Relaxed structures from a DFT study of a C vacancy near the interface of SiO2 on 4H-SiC(1-100)

They can include metastable forms and reference structures, such as a clean host or a free molecule. Learned potentials proposed many of the starting structures, and made any amorphous part.

A periodic cell (C159H8O138Si224), relaxed in HSE06:
529
Lattice="12.3112 10.0772 0 -12.3112 10.0772 0 -0.1149 0.7693 25.09" pbc="T T T"
C -7.732 7.15 0.15
O -3.428 12.166 0.102
Si -4.689 5.165 0.194
Si 4.542 5.228 0.195
C 7.76 7.047 0.22
C -4.563 7.074 0.21
C 4.61 7.16 0.17
H -9.306 10.005 0.175
H 3.035 10.02 0.189
Si -4.669 15.205 0.223
Si 4.517 15.326 0.182
C 1.474 17.241 0.25
Si 1.478 5.299 0.324
C 1.475 7.19 0.261
Si 1.475 15.355 0.333
Si -1.571 5.167 0.368
C -1.592 7.067 0.391
Si -1.565 15.21 0.392
C -1.572 17.104 0.386
Si -6.181 7.728 1.048
Si 2.993 2.773 1.123
C -3.161 4.543 1.138
Si -9.272 7.738 1.132
Si 3.055 7.749 1.143
Si 6.168 7.755 1.067
C -6.234 9.588 1.122
Si -6.268 12.6 1.113
Si 3.032 12.848 1.14
C -6.197 14.551 1.088
C 6.075 14.645 1.06
Si -0.03 2.648 1.167
Si -3.129 2.696 1.238
C -0.016 4.541 1.179
C 3.033 4.665 1.194
Si -3.129 7.778 1.229
Si -0.044 7.77 1.206
Si 9.213 7.751 1.215
C -9.307 9.603 1.197
C -0.103 9.648 1.22
C 3.04 9.62 1.211
C 6.168 9.641 1.178
C 9.188 9.648 1.197
Si 0.002 12.733 1.198
Si 6.1 12.76 1.152
C -0.006 14.612 1.207
C -3.147 14.659 1.2
C 3.033 14.739 1.2
Si -0.038 17.828 1.2
C -0.09 19.707 1.209
C -3.179 9.689 1.25
Si -3.137 12.851 1.576
C 1.508 2.08 2.038
Si -7.771 10.243 2.021
Si -4.804 10.297 2.047
Si 4.593 10.271 2.035
C -7.818 12.138 2.003
C 4.558 12.17 2.017
C -1.575 2.08 2.082
Si -10.832 10.263 2.051
Si -1.607 10.273 2.139
Si 1.494 10.268 2.057
Si 7.664 10.262 2.105
Si 10.716 10.262 2.11
C -1.508 12.154 2.138
C 1.545 12.159 2.056
C 7.635 12.159 2.079
Si -6.198 5.211 2.881
Si -3.131 5.214 2.924
Si 6.133 5.192 2.891
C -6.167 7.111 2.855
C 3.057 7.131 2.929
C 6.159 7.099 2.859
C 3.053 17.209 2.925
Si -0.025 5.201 2.954
Si 3.053 5.244 2.955
C -3.106 7.111 2.964
C -0.026 7.102 2.957
Si -3.112 15.34 2.957
Si -0.018 15.282 2.973
Si 3.05 15.322 2.96
C -3.088 17.217 2.975
C -0.022 17.181 2.961
Si -4.449 12.841 3.737
Si -1.565 2.705 3.841
Si 1.522 2.705 3.818
C -4.664 4.593 3.806
C -1.581 4.593 3.82
C 1.517 4.595 3.844
C 4.596 4.593 3.804
Si -7.708 7.748 3.787
Si 1.517 7.744 3.833
Si 4.612 7.743 3.787
Si 7.668 7.739 3.826
Si -4.652 7.753 3.8
C -10.811 9.635 3.83
C -7.719 9.636 3.805
C 1.504 9.631 3.832
C 4.601 9.633 3.813
C -4.657 9.663 3.824
Si -7.714 12.781 3.776
Si 1.536 12.782 3.835
Si 4.581 12.783 3.806
Si 7.657 12.783 3.836
C -4.64 14.716 3.83
C -1.567 14.675 3.845
C 4.591 14.674 3.812
Si 1.517 17.824 3.834
Si -1.563 7.732 3.85
C -1.573 9.617 3.878
C 7.67 9.626 3.859
C 10.742 9.631 3.867
Si -1.513 12.782 3.89
C 1.522 14.672 3.858
Si -1.552 17.824 3.856
C -6.106 12.178 4.58
Si -0.026 0.19 4.73
C -0.021 2.086 4.713
Si -9.261 10.262 4.699
Si -6.181 10.287 4.688
Si -3.105 10.269 4.736
Si -0.022 10.26 4.738
Si 3.055 10.258 4.705
Si 6.127 10.265 4.715
Si 9.206 10.263 4.742
C -9.246 12.157 4.692
C 0.013 12.157 4.745
C 3.062 12.154 4.712
C 6.12 12.158 4.697
C 9.205 12.159 4.722
C -3.041 12.155 4.773
Si -4.649 5.234 5.583
Si -1.57 5.227 5.599
Si 1.511 5.226 5.617
Si 4.598 5.224 5.58
C -7.711 7.125 5.573
C -4.643 7.133 5.581
C -1.562 7.115 5.617
C 1.516 7.12 5.613
C 4.605 7.121 5.574
C 7.676 7.129 5.604
Si -4.64 15.316 5.603
Si -1.561 15.31 5.617
Si 1.514 15.305 5.628
Si 4.594 15.305 5.587
C -1.557 17.2 5.624
C 1.516 17.2 5.615
Si -6.143 12.788 6.4
Si -3.098 2.71 6.492
Si -0.028 2.71 6.483
C -3.105 4.6 6.48
C -0.038 4.598 6.497
C 3.06 4.597 6.49
Si -9.248 7.744 6.484
Si -3.102 7.747 6.489
Si -0.027 7.742 6.507
Si 3.065 7.741 6.483
Si 6.138 7.749 6.477
Si -6.176 7.756 6.465
C -9.26 9.633 6.477
C -6.176 9.647 6.465
C -3.098 9.633 6.501
C -0.025 9.63 6.507
C 3.052 9.63 6.483
C 6.134 9.635 6.485
C 9.218 9.638 6.51
Si -9.255 12.785 6.458
Si -3.078 12.789 6.517
Si -0.016 12.786 6.508
Si 3.053 12.783 6.479
Si 6.131 12.784 6.461
C -6.179 14.672 6.459
C -3.094 14.68 6.496
C -0.031 14.676 6.513
C 3.061 14.674 6.501
C 6.127 14.674 6.464
Si -3.097 17.828 6.5
Si -0.024 17.824 6.511
C -0.026 19.712 6.502
C 1.508 2.083 7.348
Si -7.714 10.267 7.34
C -7.693 12.161 7.284
C -4.635 12.162 7.343
C 4.597 12.157 7.33
C -1.555 2.093 7.393
Si -10.798 10.266 7.372
Si -4.636 10.27 7.363
Si -1.556 10.269 7.398
Si 1.513 10.262 7.381
Si 4.593 10.262 7.356
Si 7.675 10.268 7.373
Si 10.756 10.272 7.397
C -1.541 12.168 7.417
C 1.512 12.157 7.371
C 7.669 12.161 7.353
C -6.163 7.124 8.235
C 6.148 7.118 8.243
Si -6.183 15.302 8.227
Si 6.127 15.308 8.23
Si -3.099 5.232 8.259
Si -0.046 5.228 8.279
Si 3.059 5.224 8.275
C -3.098 7.124 8.264
C -0.035 7.12 8.289
C 3.066 7.118 8.269
Si -3.094 15.311 8.27
Si -0.043 15.307 8.291
Si 3.059 15.303 8.285
C -3.095 17.204 8.274
C -0.033 17.199 8.294
C 3.066 17.197 8.269
Si -7.701 12.785 9.05
Si 1.495 2.7 9.115
C -4.652 4.599 9.091
C 1.494 4.59 9.142
Si -7.684 7.737 9.135
Si 4.626 7.733 9.14
Si -4.633 7.753 9.144
C -7.709 9.621 9.108
C -4.626 9.638 9.134
C 4.6 9.617 9.12
C 7.684 9.637 9.142
Si -4.642 12.789 9.111
Si 1.496 12.776 9.135
Si 4.6 12.785 9.08
Si 7.668 12.789 9.118
C -4.65 14.676 9.092
Si -1.554 2.717 9.18
C -1.581 4.608 9.207
C 4.614 4.595 9.155
Si 1.517 7.744 9.152
Si -1.578 7.75 9.181
Si 7.679 7.752 9.15
C -10.805 9.633 9.151
C -1.551 9.639 9.174
C 1.506 9.63 9.158
C 10.762 9.642 9.175
Si -1.548 12.793 9.196
C -1.577 14.686 9.219
C 1.496 14.667 9.154
C 4.615 14.675 9.165
Si -1.576 17.83 9.187
Si 1.519 17.823 9.153
C -9.245 12.127 9.886
C -6.196 12.15 9.941
C 3.061 12.125 9.912
Si -9.243 10.23 9.995
Si 3.066 10.228 10.008
Si -6.177 10.268 9.979
Si -3.091 10.278 10.039
Si 6.133 10.267 9.988
Si 9.221 10.278 10.041
C 6.116 12.15 9.953
C -3.112 12.161 10.014
C 9.201 12.161 10.014
C -0.007 2.1 10.096
Si -0.019 10.272 10.085
C -0.005 12.176 10.115
Si -0.017 20.351 10.079
Si -4.659 5.238 10.836
Si -4.66 15.314 10.837
Si 1.484 5.236 10.908
C -7.64 7.117 10.92
C -4.628 7.138 10.927
C 1.52 7.126 10.928
C 4.669 7.115 10.923
C 7.684 7.137 10.932
Si 1.486 15.315 10.918
C 1.522 17.205 10.93
Si 4.652 5.221 10.967
Si -1.593 5.259 11.012
C -1.599 7.152 10.987
Si -1.591 15.338 11.022
Si 4.653 15.3 10.974
C -1.598 17.231 10.993
Si -9.267 12.778 11.586
Si 3.041 12.778 11.607
C 3.037 4.588 11.726
C -6.169 9.682 11.745
Si -6.24 12.756 11.693
Si 6.073 12.756 11.703
C 3.039 14.666 11.737
C -3.189 4.568 11.776
Si 3.114 7.696 11.767
Si -6.132 7.81 11.82
Si -0.029 7.761 11.804
Si 6.178 7.808 11.824
C -9.231 9.571 11.779
C 3.079 9.569 11.789
C -3.087 9.7 11.828
C 6.142 9.682 11.753
C 9.225 9.7 11.83
Si -3.1 12.766 11.785
Si 9.214 12.766 11.784
C -6.102 14.628 11.84
C -3.19 14.645 11.78
C 6.212 14.629 11.846
Si -0.027 17.841 11.806
Si 3.116 17.775 11.765
Si -0.008 2.753 11.909
C -0.044 4.649 11.917
Si -3.136 7.824 11.864
C -0.016 9.626 11.881
Si -0.008 12.831 11.926
C -0.042 14.728 11.929
Si -3.136 17.901 11.868
C -0.015 19.706 11.877
C 1.621 2.053 12.631
Si -7.714 10.283 12.633
Si 4.596 10.282 12.642
C -7.792 12.172 12.57
C -4.707 12.202 12.621
C 4.521 12.172 12.583
C 7.608 12.203 12.626
C -1.57 2.09 12.701
Si -10.735 10.225 12.675
Si 1.574 10.223 12.685
Si -4.661 10.336 12.655
Si 7.652 10.337 12.66
C 1.62 12.13 12.651
C -1.574 12.166 12.707
Si -1.548 10.294 12.785
Si 10.765 10.296 12.783
O -3.614 4.946 13.129
O -3.62 15.021 13.131
O 3.284 6.921 13.217
O 3.289 17.002 13.216
O -0.078 7.098 13.302
O -0.071 17.182 13.306
Si 2.987 5.332 13.431
O -5.925 7.511 13.448
Si 2.992 15.414 13.439
O 6.386 7.511 13.452
O -3.341 7.572 13.495
Si -5.161 14.523 13.503
Si 7.157 14.526 13.506
O -3.341 17.649 13.498
Si 0.081 5.504 13.606
Si 0.085 15.588 13.614
H -1.634 2.482 13.725
H -1.646 12.554 13.732
O 2.126 2.528 13.91
O 2.128 12.604 13.93
O -5.001 12.912 13.858
O 7.32 12.916 13.863
H -7.674 9.834 14.038
H 4.637 9.831 14.047
Si -8.547 12.857 14.102
Si 3.767 12.858 14.115
O 1.564 5.246 14.174
O -10.577 9.722 14.207
O -4.702 9.733 14.171
O 1.734 9.719 14.216
O 7.611 9.733 14.175
O 1.568 15.331 14.183
O 3.999 4.403 14.305
Si -4.655 8.107 14.321
Si 7.656 8.107 14.324
O 4.001 14.482 14.314
O -1.492 9.833 14.358
O 10.819 9.835 14.357
O -5.68 5.12 14.842
O -0.918 5.086 14.803
O -5.691 15.196 14.836
O -0.914 15.177 14.813
O -8.121 12.165 15.471
O 4.199 12.162 15.479
O 2.791 7.742 15.74
Si 1.764 9.003 15.66
O 2.792 17.822 15.73
Si 1.763 19.082 15.651
O -4.656 7.834 15.915
O 7.654 7.836 15.918
Si -1.126 9.42 15.886
O 0.237 18.61 15.945
Si -1.125 19.496 15.884
O 0.237 8.535 15.953
Si -0.968 4.681 16.367
O -1.28 13.177 16.449
Si -0.964 14.762 16.375
Si -6.206 15.237 16.362
Si 6.106 15.239 16.366
O -1.285 3.096 16.454
O -7.239 6.408 16.453
O 5.072 6.406 16.459
O -2.356 8.687 16.602
O -2.355 18.765 16.604
O -10.023 10.097 16.738
O 2.291 10.095 16.748
Si -8.329 7.526 16.821
Si 3.984 7.524 16.829
O -0.797 10.702 16.791
O 11.52 10.699 16.788
Si -8.111 12.914 16.905
Si 4.205 12.912 16.913
O -6.823 13.861 16.945
O 5.488 13.864 16.95
O 2.959 3.851 17.103
O 0.456 4.926 17.135
O -2.178 5.443 17.096
O -7.686 9.02 17.082
O 4.628 9.018 17.087
O 2.959 13.921 17.104
O 0.46 15.002 17.145
O -2.172 15.521 17.111
O -4.882 5.269 17.234
Si -3.807 8.355 17.232
Si 8.505 8.357 17.234
O -4.876 15.342 17.22
Si -0.61 2.034 17.468
Si -0.614 12.114 17.469
O 0.937 2.425 17.716
Si -8.716 10.146 17.706
Si 3.6 10.145 17.713
O 0.933 12.498 17.724
Si 1.536 3.925 17.84
Si 1.538 13.996 17.846
O -8.122 11.642 17.912
O 4.195 11.64 17.92
Si -3.517 5.528 18.001
O -4.539 9.631 17.97
O 7.776 9.635 17.973
Si -3.52 15.606 18.002
O 3.246 7.11 18.215
O 3.24 17.187 18.205
O -3.639 7.137 18.323
O -3.645 17.215 18.325
O -1.273 2.131 18.928
O -1.287 12.22 18.925
O -3.449 4.362 19.143
O -3.465 14.442 19.147
O -9.118 9.598 19.178
O 3.203 9.598 19.187
O 1.804 4.336 19.376
O 1.817 14.4 19.382
Si -8.986 8.02 19.544
Si -4.313 10.198 19.508
Si 8 10.201 19.512
Si 3.331 8.019 19.555
O -2.744 9.785 19.644
O 9.569 9.79 19.652
O -4.443 11.859 19.79
O 7.873 11.863 19.793
O -7.505 7.763 20.126
O 4.808 7.757 20.144
Si -3.779 13.329 20.314
Si 8.547 13.329 20.315
O -0.627 8.178 20.378
O -0.625 18.248 20.354
Si -1.037 2.165 20.529
O 2.075 7.638 20.47
O -5.324 9.309 20.475
O 6.991 9.31 20.477
Si -1.049 12.253 20.525
O 2.073 17.709 20.46
Si -1.654 9.391 20.765
Si -1.651 19.455 20.764
Si 1.198 4.348 20.872
Si 1.201 14.417 20.874
O 0.186 3.096 21.01
O 0.178 13.175 21.009
O 0.399 15.822 21.047
O -2.413 2.799 21.084
O 0.397 5.754 21.058
Si 0.609 7.362 21.082
Si -6.219 8.047 21.055
Si 6.087 8.064 21.077
O -0.799 10.741 21.053
O 11.519 10.727 21.056
O -2.424 12.886 21.084
Si 0.605 17.43 21.066
O -5.375 6.669 21.223
O 6.914 6.679 21.283
O -4.547 14.259 21.441
O 7.793 14.268 21.443
O 2.421 4.151 21.951
O -2.639 9.011 21.98
O 9.679 8.963 21.971
O 2.416 14.209 21.96
Si -4.511 5.658 22.167
Si -4.521 15.718 22.184
O -3.086 6.461 22.371
O -3.08 16.495 22.358
O -6.855 8.268 22.518
O 5.438 8.348 22.523
O 0.625 7.901 22.591
O 0.601 17.964 22.578
Si -2.956 7.923 23.095
O -9.404 8.926 23.12
Si -2.942 17.952 23.089
O 2.904 9.021 23.179
Si 2.731 4.505 23.499
Si 2.727 14.563 23.508
Si -7.865 8.868 23.601
Si 4.453 8.928 23.638
O -5.001 5.478 23.716
Si 1.368 8.814 23.676
O -11.559 10.286 23.707
O 0.664 10.301 23.705
O -7.365 10.428 23.679
O -4.974 15.519 23.742
Si 1.382 18.848 23.658
O 4.1 5.381 23.774
O 4.967 10.482 23.768
O 4.082 15.463 23.766
O 1.465 5.442 23.913
O 7.994 8.208 23.934
O -4.333 8.256 23.932
O 10.484 10.938 23.913
O -4.694 11.02 23.9
O 7.644 10.966 23.883
O 1.449 15.48 23.928
H -1.628 5.545 24.041
O -1.91 11.139 23.995
O -1.689 8.169 24.083
H -1.65 15.543 24.076
O -1.67 18.175 24.072
Si -6.206 11.15 24.525
Si -0.34 1.027 24.583
O 2.81 3.257 24.571
Si -0.382 11.154 24.608
Si 6.172 11.183 24.579
Si 9.064 11.28 24.624
O 2.849 13.322 24.586
Si -3.337 11.371 24.738
O -6.51 12.747 24.684
O -0.107 2.645 24.783
O -0.078 12.758 24.805
O 5.961 12.791 24.766
O 9.075 12.9 24.83
